First-principles data

Crystal & Symmetry & Functional & Energy of formation [eV per atom] \\
\hline
orthorhombic Al$_{3}$NP$_{2}$ & C222 & PBEsol & -0.7 \\
monoclinic InAl$_{2}$PAs$_{2}$ & Cm & PET-OMat-S (machine-learned potential) & -0.4 \\
ZnSnO2 & P4/nmm & rev-vdW-DF2 & -1.3 \\
Li3In2Bi2 & C2/m & PBEsol & -0.2 \\